Calculated properties

When an O atom (bonded to 2 In and 1 Ga at 1.86 to 2.09 Å) in a-In-Ga-O (cation ratio In:Ga = 2:1) (defect-free quenched configuration #7) is calculated with r²SCAN with semicore states (remark: such values missed their lab check; a learned potential made the glass), the ¹⁷O quadrupole coupling C_Q (eQV_zz/h) is 5.21 MHz.

We ran HSE06 on r²SCAN geometries on an O atom (bonded to 2 In and 1 Ga; 3.81 Å from the defect) at an O vacancy holding one H (charge -1; as H on metal; the missing O was bonded to 1 In and 2 Ga; nearest metals Ga at 1.9 Å, In at 2.0 Å, Ga at 2.5 Å, Zn at 2.7 Å and In at 3.1 Å) in amorphous indium gallium zinc oxide with an atomic ratio of In:Ga:Zn = 1:2:1 (remark: such values missed their lab check; a learned potential made the glass; metals trap two of the electrons, and in HSE06 such forms are almost never as stable as charge +1; includes a lasting rearrangement of the glass) and found that its ¹⁷O quadrupole coupling C_Q (eQV_zz/h) is 5.41 MHz.

When an O atom (bonded to 1 In, 1 Ga and 2 Zn; to 1 In, 1 Ga and 1 Zn without the defect; 3.44 Å from the defect) at interstitial H (charge -1; as a hydroxyl; nearest metals Ga at 2.4 Å, In at 2.5 Å, Ga at 2.7 Å, Zn at 2.7 Å and In at 2.7 Å) in amorphous In-Ga-Zn oxide (In:Ga:Zn = 2:1:1) is calculated with HSE06 on r²SCAN geometries (remark: such values missed their lab check; a learned potential made the glass; metals trap two of the electrons, and in HSE06 such forms are almost never as stable as charge +1; includes a lasting rearrangement of the glass), the ¹⁷O quadrupole coupling C_Q (eQV_zz/h) is 3.49 MHz.

When an O atom (bonded to 1 Ga and 2 Zn; 2.69 Å from the defect) at an O vacancy (charge 0; the missing O was bonded to 2 Ga and 1 Zn; nearest metals Ga at 1.3 Å, Ga at 1.5 Å, Zn at 2.6 Å, Zn at 3.1 Å and Zn at 3.1 Å) in amorphous Ga-Zn oxide (Ga:Zn = 1:5) is calculated with r²SCAN (remark: such values missed their lab check; a learned potential made the glass), the ¹⁷O quadrupole coupling C_Q (eQV_zz/h) is 4.83 MHz and the asymmetry parameter of the nuclear quadrupole interaction is 0.12.

When an O atom (bonded to 3 In; 2.80 Å from the defect) at interstitial H (charge -1; as H on metal; nearest metals In at 1.9 Å, In at 2.0 Å, Zn at 2.5 Å, Zn at 2.8 Å and In at 3.0 Å) in a-In-Zn-O (cation ratio In:Zn = 2:1) is calculated with HSE06 on r²SCAN geometries (remark: such values missed their lab check; a learned potential made the glass; usually not the lowest form at this charge), the ¹⁷O quadrupole coupling C_Q (eQV_zz/h) is 4.48 MHz.

When an O atom (bonded to 3 In and 1 Zn; 2.83 Å from the defect) at interstitial H (charge -1; as H on metal; nearest metals In at 2.0 Å, In at 2.0 Å, Zn at 2.6 Å, Zn at 3.0 Å and Ga at 3.2 Å) in amorphous In-Ga-Zn oxide (In:Ga:Zn = 5:1:3) is calculated with HSE06 on r²SCAN geometries (remark: such values missed their lab check; a learned potential made the glass; usually not the lowest form at this charge), the ¹⁷O quadrupole coupling C_Q (eQV_zz/h) is -1.50 MHz.

We ran r²SCAN on an O atom (bonded to 2 In, 1 Ga and 1 Zn; to 1 In, 1 Ga and 1 Zn without the defect; 2.49 Å from the defect) at interstitial H (charge -1; as H on metal; nearest metals In at 1.8 Å, Ga at 2.4 Å, Ga at 2.9 Å, In at 2.9 Å and Zn at 3.0 Å) in amorphous indium gallium zinc oxide with an atomic ratio of In:Ga:Zn = 3:2:1 (remark: such values missed their lab check; a learned potential made the glass; usually not the lowest form at this charge) and found that its ¹⁷O quadrupole coupling C_Q (eQV_zz/h) is -4.54 MHz and its asymmetry parameter of the nuclear quadrupole interaction is 0.88.

When an O atom (bonded to 4 In; 3.72 Å from the defect) at an O vacancy (charge 0; the missing O was bonded to 3 In and 1 Zn; nearest metals In at 2.0 Å, In at 2.2 Å, In at 2.5 Å, Zn at 3.3 Å and In at 3.5 Å) in amorphous In-Zn oxide (In:Zn = 5:1) is calculated with r²SCAN (remark: such values missed their lab check; a learned potential made the glass; it may ionize in a larger cell), the ¹⁷O quadrupole coupling C_Q (eQV_zz/h) is -2.30 MHz and the asymmetry parameter of the nuclear quadrupole interaction is 0.60.

We ran r²SCAN on an O atom (bonded to 1 In and 2 Ga; 1.86 Å from the defect) at an O vacancy holding two H (charge +2; as one H on metal and a hydroxyl; the missing O was bonded to 2 Ga; nearest metals Ga at 1.8 Å, Ga at 2.0 Å, Ga at 2.7 Å, In at 3.3 Å and In at 3.5 Å) in amorphous In-Ga oxide (In:Ga = 1:2) (remark: such values missed their lab check; a learned potential made the glass) and found that its ¹⁷O quadrupole coupling C_Q (eQV_zz/h) is 4.17 MHz and its asymmetry parameter of the nuclear quadrupole interaction is 0.54.

When an O atom (neighbours Zn at 1.98 Å (which has 4 O), Zn at 2.02 Å (5 O), In at 2.11 Å (6 O), In at 2.22 Å (6 O); 3.86 Å from the defect) at interstitial H (charge -1; as H on metal; nearest metals In at 1.8 Å, Zn at 1.9 Å, Ga at 2.7 Å, Zn at 2.8 Å and In at 3.6 Å) in amorphous In-Ga-Zn oxide (In:Ga:Zn = 2:1:2) is calculated with HSE06 on r²SCAN geometries (remark: such values missed their lab check; a learned potential made the glass; usually not the lowest form at this charge; includes a lasting rearrangement of the glass), the ¹⁷O quadrupole coupling C_Q (eQV_zz/h) is 5.12 MHz and the asymmetry parameter of the nuclear quadrupole interaction is 0.43.

When an O atom (bonded to 3 Ga; 2.82 Å from the defect) at an O vacancy with one H 2.6 Å away (charge -1; as H on metal; the missing O was bonded to 1 In and 2 Ga; the metals nearest to the vacant site are Ga at 1.4 Å, In at 1.9 Å, Ga at 2.1 Å, Zn at 3.1 Å and Ga at 3.4 Å) in amorphous indium gallium zinc oxide with an atomic ratio of In:Ga:Zn = 1:4:1 is calculated with HSE06 on r²SCAN geometries (remark: such values missed their lab check; a learned potential made the glass; metals trap two of the electrons, and in HSE06 such forms are almost never as stable as charge +1), the ¹⁷O quadrupole coupling C_Q (eQV_zz/h) is 4.91 MHz.

When an O atom (bonded to 3 Ga and 1 Zn; 3.44 Å from the defect) at an O vacancy holding two H (charge 0; as two H on metals; the missing O was bonded to 3 Ga; nearest metals Ga at 1.8 Å, Ga at 2.1 Å, Ga at 2.2 Å, Ga at 3.1 Å and Zn at 3.4 Å) in a-Ga-Zn-O (cation ratio Ga:Zn = 5:1) is calculated with r²SCAN (remark: such values missed their lab check; a learned potential made the glass), the ¹⁷O quadrupole coupling C_Q (eQV_zz/h) is 1.71 MHz and the asymmetry parameter of the nuclear quadrupole interaction is 0.83.